Computed values

Compound	Space group	Method	Interband imaginary permittivity ε″ at 0.5 eV	Interband imaginary permittivity ε″ at 0.75 eV	Interband imaginary permittivity ε″ at 1 eV	Interband imaginary permittivity ε″ at 1.25 eV	Interband imaginary permittivity ε″ at 1.5 eV	Interband imaginary permittivity ε″ at 2 eV
In2AgCu2MgY3	#38	r2SCAN	56	36	30	24	20	21
AuAgY2	#123	r2SCAN	64	50	24	10	6.2	5.5